Sc,H-codoped polar orthorhombic ZrO$_2$ (Pca2₁) with Sc on 3.12% of cation sites and H on 1.56% of anion sites (at zero stress, one Zr$_{31}$ScO$_{63}$H SQS realization, spatially uniform switching, roles of polar and spacer layers exchanged) was studied in DFT-LDA (remark: not checked against measurements), where its energy of the reversed state relative to the start, with the dopants left in place equals 10.1 meV per formula unit and its spontaneous polarization (half the charge switched along c) equals 55.7 μC/cm².
Al–Sc co-doped polar o-phase HfO$_2$ (Pca2_1) with Al on 3.12% and Sc on 3.12% of cation sites, compensated by vacancies on 1.56% of O sites (cell and ions relaxed to zero stress, single Hf$_{30}$AlScO$_{63}$ SQS cell) was studied in DFT-LDA (remark: not checked against measurements), where its Hill bulk modulus equals 223 GPa and its Hill shear modulus equals 110 GPa.
Within r²SCAN on rescaled PBEsol geometries, a free-standing 0.99 nm diameter [110] nanowire of Ni in Fm-3m (18 atoms per repeat, 300 K, current along the wire) (remark: not checked against measurements) is found to have a ballistic conductance (Fermi level shifted by -0.2 eV) of 13.0 G₀, a ballistic conductance (Fermi level shifted by -0.1 eV) of 14.7 G₀, a ballistic conductance (Fermi level shifted by +0.1 eV) of 15.0 G₀ and a ballistic conductance (Fermi level shifted by +0.2 eV) of 15.2 G₀.
A P–Cd defect pair (P$_{\mathrm{N}}$–Cd$_{\mathrm{Ga}}$) in wurtzite GaN (charge 0, spin 1/2, about Cs symmetry, nucleus: Ga with 3 N at 1.92 to 1.94 Å and 1 P at 2.22 Å, 2.22 Å from the atom with the most spin, mean of 2 alike) was studied in HSE, where its quadrupole coupling eQVzz/h of ⁶⁹Ga equals 11.4 MHz, its field-gradient asymmetry η equals 0.52, its net spin on the atom (in its Voronoi cell) equals 0.006 electrons, its net s spin on the atom (in its PAW sphere) equals -0.003 electrons, its net p spin on the atom (in its PAW sphere) equals -0.003 electrons and its net d spin on the atom (in its PAW sphere) equals 0.006 electrons.